* reaction CoCp(CO)2* + H* → Co(CO)2* + CpH* on Co/Si-terminated CoSi2(110): harmonic transition-state theory on rev-vdW-DF2 (remark: this method missed its lab check on barriers; the saddle is only one stage's, and another may be higher; DFT didn't follow the whole path) log10(kf/s⁻¹) at 200 °C, per site at unit coverages 5.6, log10(kf/s⁻¹) at 300 °C, per site at unit coverages 7.0, log10(kf/s⁻¹) at 400 °C, per site at unit coverages 8.0, log10 of the reverse rate coefficient in s⁻¹ per surface site at 300 °C, for unit coverages of the reacting species 1.0
* the reaction Rh(EtCp)(chd)* → Rh(cyclo[CH2CHCHCHCHCH])(EtCp)* + H* on Rh(111), chd: 1,3-cyclohexadiene: harmonic transition-state theory on optB88-vdW//rev-vdW-DF2 (remark: the same calculation in rev-vdW-DF2 missed its lab check on barriers) log₁₀ of the forward rate constant kf (s⁻¹) at 200 °C 6.1, log₁₀ of the forward rate constant kf (s⁻¹) at 300 °C 7.3, log₁₀ of the forward rate constant kf (s⁻¹) at 400 °C 8.2, log10 of the reverse rate coefficient in s⁻¹ per surface site at 300 °C, for unit coverages of the reacting species -11.7, log10 of the reaction probability per gas-surface collision at 300 °C 0.0
* the reaction SiClF3* → SiClF2* + F* on Ru/Si-terminated CsCl-type RuSi(110): harmonic transition-state theory on r2SCAN+rVV10//rev-vdW-DF2 (remark: the same calculation in rev-vdW-DF2 missed its lab check on barriers; the saddle is mainly another motion than the bond's breaking) log₁₀ of the forward rate constant kf (s⁻¹) at 200 °C 1.8, log₁₀ of the forward rate constant kf (s⁻¹) at 300 °C 3.5, log₁₀ of the forward rate constant kf (s⁻¹) at 400 °C 4.7, log10 of the reverse rate coefficient in s⁻¹ per surface site at 300 °C, for unit coverages of the reacting species -0.4, log10 of the reaction probability per gas-surface collision at 300 °C -9.6
* surface reaction CHCCHCHC_ads → CCHCHC_ads + CH_ads on NbSi2(10-12), Si termination: harmonic transition-state theory on r2SCAN+rVV10//rev-vdW-DF2 (remark: the same calculation in rev-vdW-DF2 missed its lab check on barriers; the saddle has no imaginary mode on a rigid slab; the barrier may be too low, as DFT didn't follow the whole path) log₁₀ of the forward rate constant kf (s⁻¹) at 200 °C -4.4, log₁₀ of the forward rate constant kf (s⁻¹) at 300 °C -1.3, log₁₀ of the forward rate constant kf (s⁻¹) at 400 °C 0.8, log10 of the reverse rate coefficient in s⁻¹ per surface site at 300 °C, for unit coverages of the reacting species -6.0
* surface decomposition of C2H6* to C2H5* + H* on the Al termination of RuAl(100): harmonic transition-state theory on RPBE//rev-vdW-DF2 log₁₀ of the forward rate constant kf (s⁻¹) at 200 °C -5.6, log₁₀ of the forward rate constant kf (s⁻¹) at 300 °C -2.8, log₁₀ of the forward rate constant kf (s⁻¹) at 400 °C -0.8, log10 of the reverse rate coefficient in s⁻¹ per surface site at 300 °C, for unit coverages of the reacting species -0.3, log10 of the reaction probability per gas-surface collision at 300 °C -17.3
* HI_ads → H_ads + I_ads on NiSi2(111), Si-terminated: harmonic transition-state theory on r2SCAN+rVV10//rev-vdW-DF2 (remark: the same calculation in rev-vdW-DF2 missed its lab check on barriers) log₁₀ of the forward rate constant kf (s⁻¹) at 200 °C 11.1, log₁₀ of the forward rate constant kf (s⁻¹) at 300 °C 11.4, log₁₀ of the forward rate constant kf (s⁻¹) at 400 °C 11.5, log10 of the reverse rate coefficient in s⁻¹ per surface site at 300 °C, for unit coverages of the reacting species -1.9, log10 of the reaction probability per gas-surface collision at 300 °C -1.1
* dissociation of adsorbed HCO into adsorbed CO and an adsorbed H atom on Si-terminated IrSi(011) (axes b < a < c): harmonic transition-state theory on optB88-vdW//rev-vdW-DF2 (remark: the same calculation in rev-vdW-DF2 missed its lab check on barriers) log₁₀ of the forward rate constant kf (s⁻¹) at 200 °C 4.5, log₁₀ of the forward rate constant kf (s⁻¹) at 300 °C 6.1, log₁₀ of the forward rate constant kf (s⁻¹) at 400 °C 7.3, log10 of the reverse rate coefficient in s⁻¹ per surface site at 300 °C, for unit coverages of the reacting species 3.8
* the reaction SiCl3N(CH3)2* → N(CH3)2* + SiCl3* on Si-terminated tetragonal MoSi2(112): harmonic transition-state theory on RPBE//rev-vdW-DF2 (remark: a lower path, on which other bonds change too, may exist; only an estimate, as no saddle converged; the reactant is unbound in this method, so this means little) log₁₀ of the forward rate constant kf (s⁻¹) at 200 °C 3.9, log₁₀ of the forward rate constant kf (s⁻¹) at 300 °C 5.6, log₁₀ of the forward rate constant kf (s⁻¹) at 400 °C 6.8